Calculated properties

DFT-HSE06 predicts that a C dopant on an O site (C_{O}) in Ge1 Li4 O4 (space group Cmcm, #63) (site 8g at 0.2 0.54 0.25) has a charge-state transition level (2+/+) referenced to the VBM of 2.46 eV, a charge-state transition level (2+/+) under the CBM of 3.73 eV, a charge-state transition level (+/0) referenced to the VBM of 2.62 eV, a charge-state transition level (+/0) under the CBM of 3.58 eV, a charge-state transition level (0/-) referenced to the VBM of 4.16 eV and a charge-state transition level (0/-) under the CBM of 2.03 eV.

DFT-r2SCAN predicts that Mg1 O6 Re1 Sr2(001) surface (space group C2/m, #12) (terminated by a half layer of Mg over O) has a work function Φ of 2.47 eV.